Calculated properties

Crystal	Case	Method	Remark	Net Cu growth per cycle (400 °C) [atoms/nm²]
thermal ALD of Cu on Cu(111) with an Cu(dmap)2 half-cycle followed by a SiH4 half-cycle	doses: 10 Pa for 2 s then 100 Pa for 10 s, with 5 s purges, dmap: 1-dimethylamino-2-propoxide	a mean-field microkinetic model on r2SCAN+rVV10//rev-vdW-DF2 (worse than guessing on published processes)	this model missed its lab check; depends on steps whose barriers are unknown; deposition by the precursor itself is probably false at low temperatures; the precursor already loosens a ligand as it lands; the model has no sink for the precursor's carbon, so any that stays limits growth; unlimited, CVD-like growth from an endless supply of gas, with solid SiC favoured	120000